Simulation summary

## wurtzite GaN in #186, Sr dopant on a Ga site, most favourable atomic arrangement for each defect charge
DFT-HSE06 results
remark: not checked against measurements
E(+1/0) - E_VBM: 0.27 eV
pressure coefficient of the (+1/0) charge transition level with respect to the valence band edge: -6 meV/GPa
∂(E_CBM − ε(+1/0))/∂P: 44 meV/GPa

## InGaZnO4 in #10, Zn vacancy next to the O vacancy, ordered cation distribution, stable (not metastable) configuration for each charge state
DFT-HSE06 results
remark: one charge is only metastable; not checked against measurements
E(+1/0) - E_VBM: 0.57 eV
pressure coefficient of the (+1/0) charge transition level with respect to the valence band edge: -9 meV/GPa
∂(E_CBM − ε(+1/0))/∂P: 32 meV/GPa

## Dy2O3 in Ia-3, P on O's site
DD-RSH-CAM results
remark: an unsure finite-size correction; the host's gap may be too wide; this method missed its lab check; 4f levels left out
E(+5/+1) - E_VBM: 3.43 eV
E_CBM - E(+5/+1): 3.31 eV

## substrate-free 1L-SnO with one adsorbed Sn atom
dielectric-dependent range-separated hybrid r²SCAN results
remark: the defect holds the carrier little better than the perfect sheet does; a charge is only barely stable; such values missed their lab check
E(-1/-2) - E_VBM: 4.54 eV
E_CBM - E(-1/-2): 1.08 eV
charge-state transition energy E(-1/-2) on the absolute vacuum scale: -2.52 eV

## hydrogen adatom on free-standing single-layer 1T-HfSe2
rev-vdW-DF2 results
remark: the same atoms are lower as another defect; such values missed their lab check
E(+1/-1) - E_VBM: 0.50 eV
E_CBM - E(+1/-1): 0.06 eV
charge-state transition energy E(+1/-1) on the absolute vacuum scale: -5.19 eV

## antimony adatom on free-standing single-layer 1T-PtSe2
DFT-HSE06 results
remark: such values missed their lab check
E(+1/0) - E_VBM: 0.44 eV
E_CBM - E(+1/0): 1.54 eV
charge-state transition energy E(+1/0) on the absolute vacuum scale: -5.69 eV
E(0/-1) - E_VBM: 0.97 eV
E_CBM - E(0/-1): 1.01 eV
charge-state transition energy E(0/-1) on the absolute vacuum scale: -5.16 eV

## P on Se's site in free-standing monolayer PdSe2 (pentagonal)
rev-vdW-DF2 results
remark: such values missed their lab check
E(+1/0) - E_VBM: -0.06 eV
E_CBM - E(+1/0): 1.45 eV
charge-state transition energy E(+1/0) on the absolute vacuum scale: -5.65 eV
E(0/-1) - E_VBM: 1.06 eV
E_CBM - E(0/-1): 0.33 eV
charge-state transition energy E(0/-1) on the absolute vacuum scale: -4.54 eV

## YAl3N4 in #8, Mg dopant on an Y site, ordered alloy
DFT-HSE06 results
remark: a charge may not be stable; the host's gap may be too narrow; not checked against measurements
E(+1/0) - E_VBM: 0.74 eV
E_CBM - E(+1/0): 3.00 eV
E(0/-1) - E_VBM: 0.97 eV
E_CBM - E(0/-1): 2.77 eV

## wurtzite AlN in P63mc, interstitial Ag
DD-RSH-CAM results
remark: a lower state may be missing; less sure for a partly filled d or f shell; a charge may not be stable; this method missed its lab check
E(+3/+2) - E_VBM: 0.23 eV
E_CBM - E(+3/+2): 6.17 eV
E(+1/0) - E_VBM: 5.63 eV
E_CBM - E(+1/0): 0.76 eV
E(0/-1) - E_VBM: 5.67 eV
E_CBM - E(0/-1): 0.72 eV

## sinoite (Si2ON2), Zr dopant on a Si site
DD-RSH-CAM results
remark: less sure for a partly filled d or f shell; a charge may not be stable; the host's gap may be too wide
E(0/-1) - E_VBM: 6.63 eV
E_CBM - E(0/-1): 1.48 eV
E(-1/-2) - E_VBM: 6.66 eV
E_CBM - E(-1/-2): 1.45 eV

## iodine atom replacing selenium in a free-standing 2H-WSe2 monolayer
r²SCAN+rVV10 with spin–orbit coupling results
remark: such values missed their lab check
E(+1/0) - E_VBM: 0.83 eV
E_CBM - E(+1/0): 0.58 eV
charge-state transition energy E(+1/0) on the absolute vacuum scale: -4.26 eV
E(0/-1) - E_VBM: 1.62 eV
E_CBM - E(0/-1): -0.20 eV
charge-state transition energy E(0/-1) on the absolute vacuum scale: -3.47 eV

## C in #227, substitutional La dopant
G0W0@r²SCAN + r²SCAN relaxation energies results
remark: not converged with the cell's size; less sure for a partly filled d or f shell; the host's gap may be too narrow; not checked against measurements
E(+1/0) - E_VBM: 2.48 eV
E(0/-1) - E_VBM: 3.22 eV

## extra Ba atom in OSG (SiCOH) with a methyl group on every Si, averaged over the lowest-energy site in each cell
HSE06 on r²SCAN geometries results
remark: not checked against measurements; the glass is a bond-switching model
E(+2/0) - E_VBM: 4.17 eV

## Si-I, substitutional Nb dopant, spin magnetic moments of 1 and 2 μB in charge states 0 and -1, respectively
HISS results
remark: this method missed its lab check
E(0/-1) - E_VBM: 0.85 eV
E_CBM - E(0/-1): 0.57 eV
experiment: Si (Fd-3m): defect level below the conduction band = 0.28 eV (for Nb, acceptor, Nb implanted, junction space-charge techniques)

## In3AlAs4 in #215, C dopant on an In site, ordered alloy
r²SCAN+rVV10 with HSE06 band edges results
remark: spin-orbit coupling matters here, and is left out; this method missed its lab check
E(+1/0) - E_VBM: 0.98 eV
E_CBM - E(+1/0): 0.05 eV

## wurtzite CdSe in #186, Ta dopant on a Cd site
r²SCAN+rVV10 with HSE06 band edges results
remark: spin-orbit coupling matters here, and is left out; less sure for a partly filled d or f shell
E(+2/+1) - E_VBM: 1.05 eV
E_CBM - E(+2/+1): 0.53 eV

## baddeleyite-type HfO2, Li dopant on a Hf site
DFT-HSE06 results
remark: a charge may not be stable; the host's gap may be too narrow
E(+1/0) - E_VBM: 1.49 eV
E_CBM - E(+1/0): 4.19 eV
E(0/-1) - E_VBM: 1.53 eV
E_CBM - E(0/-1): 4.15 eV

## Pb2ZrTiO6 in #160, Cu dopant on a Ti site
G0W0@r²SCAN + r²SCAN relaxation energies results
remark: less sure for a partly filled d or f shell; the host's gap is unsure; not converged with the cell's size; not checked against measurements
E(-2/-3) - E_VBM: 2.82 eV

## GaAl7N8 in Cm, interstitial W, an ordered alloy
DFT-HSE06 results
remark: a lower state may be missing; spin-orbit coupling matters here, and is left out; less sure for a partly filled d or f shell; the host's gap may be too narrow; this method missed its lab check
E(+1/0) - E_VBM: 3.70 eV
E_CBM - E(+1/0): 1.53 eV

## Au adatom on freestanding monolayer 2H-WS2 under 4% biaxial tensile strain
rev-vdW-DF2 results
remark: such values missed their lab check
E(+1/0) - E_VBM: 0.08 eV
E_CBM - E(+1/0): 0.92 eV
charge-state transition energy E(+1/0) on the absolute vacuum scale: -5.65 eV

## zinc-blende ZnS in #216, Ge dopant on a Zn site, most favourable atomic arrangement for each defect charge
DFT-HSE06 results
remark: not checked against measurements
E(+1/0) - E_VBM: 1.65 eV
pressure coefficient of the (+1/0) charge transition level with respect to the valence band edge: 26 meV/GPa
∂(E_CBM − ε(+1/0))/∂P: 37 meV/GPa

## alpha-Al2O3, interstitial Cu, most favourable atomic arrangement for each defect charge
DFT-r2SCAN results
remark: not checked against measurements
E(+2/+1) - E_VBM: 2.09 eV
pressure coefficient of the (+2/+1) charge transition level with respect to the valence band edge: -8 meV/GPa
∂(E_CBM − ε(+2/+1))/∂P: 57 meV/GPa

## c-BAs, As-on-B antisite defect, most favourable atomic arrangement for each defect charge
DFT-HSE06 results
remark: not checked against measurements
E(+2/+1) - E_VBM: 0.81 eV
pressure coefficient of the (+2/+1) charge transition level with respect to the valence band edge: 3 meV/GPa
∂(E_CBM − ε(+2/+1))/∂P: -10 meV/GPa

## 4H-SiC, Sc dopant on a C site, Wyckoff 2b site, 4-fold coordinated by Si, mean neighbour distance 1.88 Å
r²SCAN with HSE06 band edges results
remark: less sure for a partly filled d or f shell; an unsure finite-size correction; the host's gap may be too narrow; this method missed its lab check
E(+3/+2) - E_VBM: 0.62 eV
E_CBM - E(+3/+2): 2.52 eV